BaSrSbCl (No. 123) / PET-OMat-S (machine-learned potential) / enthalpy of formation: -1.62 eV per atom
TiNb$_2$Mo$_3$Co$_7$ (No. 160) / GGA-PBEsol / enthalpy of formation: -0.17 eV per atom
AlSbO$_4$ (No. 152) / GGA-PBEsol / enthalpy of formation: -1.93 eV per atom
NaMoO$_2$ (No. 166) / GGA-PBEsol / enthalpy of formation: -1.73 eV per atom
Cd$_5$ZnS$_6$ (No. 8) / PET-OMat-S (machine-learned potential) / enthalpy of formation: -0.67 eV per atom
Al4PAs3 (Pmm2) / GGA-PBEsol / enthalpy of formation: -0.47 eV per atom
Ca$_6$BiSbN$_2$ (No. 225) / PET-OMat-S (machine-learned potential) / enthalpy of formation: -1.07 eV per atom
Fe$_3$Co$_4$Ni (No. 38) / SevenNet-l3i5 (machine-learned potential) / enthalpy of formation: -0.07 eV per atom
Li2RhIn (F-43m) / r²SCAN / enthalpy of formation: -0.41 eV per atom
SnSi5C6 (P3m1) / SevenNet-l3i5 (machine-learned potential) / enthalpy of formation: -0.01 eV per atom
Li$_2$TaNbO$_6$ (No. 148) / GGA-PBE (remark: doubtful: it includes the strain energy of another functional's geometry) / enthalpy of formation: -2.61 eV per atom
LiInS$_2$ (No. 47) / GGA-PBE / enthalpy of formation: -0.59 eV per atom